An O atom (of a hydroxyl; neighbours In at 2.21 Å (which has 6 O), In at 2.21 Å (5 O), In at 2.21 Å (6 O); H at 0.999 Å; 1.0 Å from the defect) at interstitial H (charge +1; as a hydroxyl; nearest metals Ga at 2.4 Å, In at 2.6 Å, In at 2.6 Å, Zn at 2.7 Å and In at 2.8 Å) in a-InGaZnO (In:Ga:Zn = 3:1:2) was studied in LAK on r2SCAN geometries (remark: such values missed their lab check; a learned potential made the glass), where its ¹⁷O quadrupole coupling constant (C_Q) equals -4.83 MHz and its ηQ equals 0.57. Within r²SCAN, a Zn atom (bonded to 4 O; 2.57 Å from the defect) at an O vacancy holding two H (charge +2; as one H on metal and a hydroxyl; the missing O was bonded to 1 In and 3 Zn; nearest metals Zn at 1.9 Å, In at 1.9 Å, Zn at 2.0 Å, Zn at 3.1 Å and Zn at 3.2 Å) in low-density amorphous structure of InGaZnO4 at 4.75 grams per cubic centimetre (remark: such values missed their lab check; a learned potential made the glass) is found to have a nuclear quadrupole coupling constant C_Q of ⁶⁷Zn of 20.6 MHz and a ηQ of 0.47. Within GGA-PBEsol, perovskite-type CaTiO3 ((001) thin film at a biaxial misfit strain of 0%, Pnma symmetry, a ≤ b in pseudocubic notation) (remark: not checked against measurements) is found to have a length of lattice vector a of 3.804 Å, a b lattice parameter of 3.804 Å, a lattice parameter c of 3.807 Å, a volume per formula unit of 55.07 Å³, an average cation–anion–cation bond angle between linked octahedra of 153.8 deg and a maximum angular distortion of the unit cell from 90° of 1.1 deg. Within ωB97M-V/SMD//B3LYP-D4, the first transition state in the aqueous cleavage of the Si-O bond of Si-OH at a corner of the cube Si8O12, whose other corners bear H (a cluster model of SiO2) by HF2⁻ (3 further explicit waters, etchant at 1 mol/L, associative path; at this point: Si-F forms and H transfer) is found to have a Si-O WBO (bond to leaving group) of 0.63, a net atomic charge of the silicon centre from intrinsic atomic orbitals of 1.91 e, an IAO charge q(O) of the leaving atom of -0.83 e and a Wiberg index for the partially formed Si-F bond of 0.17. the Os2Al3-type Ru2Al3(110)–F–Os2Al3-type Ru2Al3(110) junction with 8 F atoms per nm² (bottom-to-top order, close-packed directions parallel) was studied in r²SCAN (remark: an idealized interface; a lower structure may exist), where its ⟨q_Bader⟩ of interlayer F equals -0.97 e, its smallest distance between an fluorine atom and any aluminum atom equals 1.75 Å and its smallest distance between an fluorine atom and any ruthenium atom equals 2.41 Å. Within scalar-relativistic MP2, an isolated system of one neutral nickel atom and one neutral bromine atom (lowest state found, head-on (180° c.m. scattering), c.m. energies) (remark: not checked against measurements) is found to have a minimum interatomic separation R_min in a collision at 1 eV of 1.631 Å, a minimum interatomic separation R_min in a collision at 3 eV of 1.566 Å, a minimum interatomic separation R_min in a collision at 10 eV of 1.426 Å, a minimum interatomic separation R_min in a collision at 30 eV of 1.233 Å, a minimum interatomic separation R_min in a collision at 100 eV of 0.996 Å and a minimum interatomic separation R_min in a collision at 300 eV of 0.794 Å. SiF4 on the rutile SnO2(110) facet, hydroxylated with 4.7 terminal and 4.7 bridging OH per nm² (intact molecule, surface coverage 0.78 nm^-2) was studied in RPBE-D3//r2SCAN+rVV10 (remark: not checked against measurements; depends on the slab's thickness), where its adsorption energy E_ads (negative = exothermic) equals -0.03 eV. a Ge dangling bond (backed by two Ge and one O) near the interface of GeO2 on Ge(001) (0.8 Å into the Ge from interface 1, Fermi level at the VBM of Ge, against H2 molecules) was studied in HISS (remark: one site in one model; not checked against measurements), where its E_f from the H-passivated site, q = +1 equals 0.73 eV, its E_f from the H-passivated site, q = 0 equals 0.81 eV and its E_f from the H-passivated site, q = -1 equals 1.32 eV. the formation of the Si(NH2)3⁺/F⁻ ion pair in electron collisions with free SiF(NH2)3 molecules was studied in CCSD(T)//ωB97X-D3(BJ) (remark: not checked against measurements), where its minimum energy thermochemically required for the reaction at 0 K equals 9.10 eV. A Ga atom (bonded to 5 O; 3.25 Å from the defect) at interstitial H (charge -1; as a hydroxyl; nearest metals In at 2.6 Å, In at 2.7 Å, In at 2.8 Å, In at 2.9 Å and In at 3.1 Å) in amorphous In-Ga-O with In:Ga = 3:1 was studied in HSE06 on r2SCAN geometries (remark: such values missed their lab check; a learned potential made the glass; it may ionize in a larger cell; metals trap two of the electrons, and in HSE06 such forms are almost never as stable as charge +1), where its nuclear quadrupole coupling constant C_Q of ⁷¹Ga equals 6.9 MHz. Within HSE06 + Boltzmann transport with a constant mean free path, W3NiB3 (Cmcm) (r2SCAN structure, axes a < b < c) (remark: not checked against measurements) is found to have a transverse orbital magnetoresistance Δρ/ρ at Bλ = 100 T nm (averaged over three axes) of 1.3 %, a transverse orbital magnetoresistance Δρ/ρ at Bλ = 1000 T nm (averaged over three axes) of 35 %, an orbital magnetoresistance with field parallel to current (average of three axes, B times mean free path = 100 T nm) of 0.53 % and an orbital magnetoresistance with field parallel to current (average of three axes, B times mean free path = 1000 T nm) of 13 %. Within harmonic transition-state theory on rev-vdW-DF2, the elementary step WBr4* + * → WBr3* + Br* on W(110) (remark: this method missed its lab check on barriers; the barrier may be too low, as DFT didn't follow the whole path; a reactant or product has no intact minimum) is found to have a 200 °C forward rate constant, log10(k/s⁻¹) of 10.9, a 300 °C forward rate constant, log10(k/s⁻¹) of 11.2 and a 400 °C forward rate constant, log10(k/s⁻¹) of 11.4.